Computed values

[MACE-MPA-0 (machine-learned potential)] ordered CdSe0.2Te0.8 (I-4m2): V/N = 35.4 Å³ per atom
[r2SCAN] RhPd8 (I4/mmm): unit-cell edge length a = 8.265 Å, lattice parameter c = 3.895 Å
[r2SCAN] Na2LaSbS4 (P2/m): B0 = 44 GPa
[PET-OMat-S (machine-learned potential)] Ti2WRh (P4/mmm): frequency of the lowest Γ-point optical mode (negative values denote imaginary frequencies) = 129.3 1/cm
[HSE06] AuCu2Zn (Pmm2), (110) surface, 6.5 Å film (remark: doubtful: it includes the strain energy of another functional's geometry): surface energy γ = 1.00 J/m2
[HSE06+D3(BJ)] Ti2Sn3SSe9 (P1), P_{Se} center (site 6 of 9), 1 of 18 replaced: energy of substitution = 1.93 eV
[HSE06] MgTi3O6 (R-3): computed lowest direct band-gap energy E_dir = 1.502 eV, hole eff. mass (directional harmonic avg.) = 2.364 m_0
[r2SCAN] Ir2PdGa3 (P4/mmm), (101) surface, t_film = 5.6 Å: work function = 4.35 eV
[r2SCAN] Rb2SeF4Br2 (I4/mmm), neutral V_{Br} center, 36-atom supercell: net spin magnetic moment per cell = 1 μ_B, maximum local spin moment = 0.274 μ_B
[HSE06] pyrite-type PdN2, Ti_{Pd} center, 1 of 16 replaced: computed ε(lowest unoccupied) − ε(highest occupied) = 0.000 eV
[PET-MAD-S 1.6 (machine-learned potential)] SrMg2SnSi (I4mm): V/N = 25.1 Å³ per atom
[PBEsol] MgCoZn12 (C2/m): B0 = 95 GPa
[rVV10+U] CdI2-type NiO2, Te_{Ni} center, 1 of 9 replaced: computed ε(lowest unoccupied) − ε(highest occupied) = 0.000 eV
[r2SCAN] Nb5S2 (I4/mmm), (110) surface, t_film = 11.8 Å: nearest-neighbor distance averaged over all atoms = 2.564 Å, vertical distance between the film's topmost and bottommost nuclei = 10.06 Å, shortest interatomic distance = 2.443 Å
[HSE06] L12 TiPd3, (311) surface, t_film = 7.0 Å: computed band gap Eg = 0.00 eV
[PBEsol] Ag7AuSn (Imm2): B0 = 116 GPa